When the Ni-Ga-Al compound Ni₅Ga₂Al in Cmmm is calculated with r2SCAN, the permittivity at 633 nm (ε1) is -9.7 and the permittivity at 633 nm (ε2) is 17.

When Sr5In2Al3Sn in P-6m2 is calculated with r2SCAN, the permittivity at 633 nm (ε1) is 0.36 and the permittivity at 633 nm (ε2) is 19.

When CSbY₃ in Cmmm is calculated with r2SCAN, the permittivity at 633 nm (ε1) is 6.1 and the permittivity at 633 nm (ε2) is 10.

We ran r2SCAN on CaCu2BS4 in I-42m and found that its permittivity at 633 nm (ε1) is 3.9 and its permittivity at 633 nm (ε2) is 1.6.

We ran r2SCAN on CaHgGe (calcium mercury germanide) in P6₃mc and found that its permittivity at 633 nm (ε1) is 24 and its permittivity at 633 nm (ε2) is 30.

When the La-Pt-In compound LaPtIn in P6̄2m is calculated with r2SCAN, the permittivity at 633 nm (ε1) is -1.1 and the permittivity at 633 nm (ε2) is 19.

When the Sr-Mg-Ag-Zn compound Sr₂Mg₄Ag₃Zn in P4̄m2 is calculated with r2SCAN, the permittivity at 633 nm (ε1) is -17 and the permittivity at 633 nm (ε2) is 7.1.

We ran r2SCAN on the Pd-Ag-Au compound Pd₂AgAu₃ in P4/mmm and found that its permittivity at 633 nm (ε1) is -8.5 and its permittivity at 633 nm (ε2) is 15.